At the PET-OMat-S (machine-learned potential) level, orthorhombic Hf₂NTi (space group Immm) shows a bulk modulus of 141 GPa.
At the PBEsol level, tetragonal NbO₈ScSi₂ (space group I-4) shows a bulk modulus of 234 GPa.